Ti2AlC in R-3m by r²SCAN => density 4.04 g/cm³, energy above competing phases 80 meV/atom, cohesive energy 5.86 eV/atom, states at Fermi level 0.45 per eV per atom [experimental value: Ti2AlC (P63/mmc): density 4.11 g/cm³ (theoretical density from lattice parameters)]